Calculated properties

crystal; case; method; remark; defect level (+4/+3) above E_V of a-InGaZnO4 [eV]
oxygen vacancy with incorporated nitrogen near the interface of amorphous SiO2 on amorphous InGaZnO4, model 2; a-InGaZnO4 side of interface 1, d = 6.6 Å; HISS; "one site in one model; a metastable level in HSE06; the glass itself may hold the carrier; includes a wider rearrangement of the stack; an unsure charge correction; the same calculation in HSE06 missed its lab check"; 2.87